- 4H-silicon carbide, nitrogen-nitrogen pair (Nᵢ–Nᵢ), 4H polytype, charge +1, spin 1/2, about C1 symmetry, nucleus: C with 4 Si at 1.79 to 1.91 Å, 2.79 Å from the atom with the most spin: HSE06 (remark: this charge is never the stable one) ¹³C isotropic hyperfine parameter a_iso 20.6 MHz, axial component b of the carbon-13 hyperfine tensor (A∥ = a + 2b) 3.52 MHz, net unpaired spin inside the atomic Voronoi polyhedron 0.031 electrons, site-projected net spin of s character (PAW sphere) 0.003 electrons, p-projected spin magnetization within the atom's PAW sphere 0.018 electrons